[PBEsol] MgYAl4 (P-3m1), Sn substituting for Mg, 1 in 6: substitutional energy = 0.25 eV
[optPBE-vdW] Ga₂Cu₂ScY (#164), Zr on the Sc site, on 1 of 6 sublattice sites (remark: doubtful: it includes the strain energy of another functional's geometry): substitutional energy = 0.29 eV
[N12] ordered Ta₀.₅Nb₀.₅As₀.₅P₀.₅ (#9), Pb on the As site (site 1 of 2), on 1 of 8 sublattice sites: substitutional energy = 3.78 eV
[SCAN+rVV10] AlGa₂Ag₃Se₆ (#82), Sn on the Ga site (site 2 of 3), on 1 of 4 sublattice sites (remark: doubtful: it includes the strain energy of another functional's geometry): substitutional energy = 1.46 eV
[r²SCAN+D3(BJ)] Al₆BAs₇ (#160), Ga on the B site, on 1 of 4 sublattice sites (remark: doubtful: it includes the strain energy of another functional's geometry): substitutional energy = -2.38 eV
[SevenNet-l3i5 (machine-learned potential)] trigonal GST147, Sc on the Sb site (site 1 of 2), on 1 of 12 sublattice sites (remark: doubtful: it includes the strain energy of another functional's geometry): substitutional energy = -2.43 eV
[r2SCAN] MoW₂ (#12), Ta on the W site (next to 6 Mo and 2 W), on 1 of 16 sublattice sites: substitutional energy = -0.56 eV
[PBEsol] Co₇Fe (#225), Al on the Fe site, on 1 of 4 sublattice sites: substitutional energy = -0.87 eV
[PBEsol] MgTiPd (P4/nmm), Ta substituting for Ti, 1 in 8: substitutional energy = 0.36 eV
[LDA] Sc₆Ge₂PS₃ (#2), O on the S site (site 1 of 2), on 1 of 9 sublattice sites (remark: doubtful: it includes the strain energy of another functional's geometry): substitutional energy = -0.94 eV
[r²SCAN-L] V3Ga2N (P4132), B substituting for N, 1 in 4 (remark: doubtful: it includes the strain energy of another functional's geometry): substitutional energy = 1.69 eV
[vdW-DF-cx] Ni₄IrCa₂Sb₃ (#21), Ag on the Ni site (site 3 of 3), on 1 of 12 sublattice sites (remark: doubtful: it includes the strain energy of another functional's geometry): substitutional energy = 0.84 eV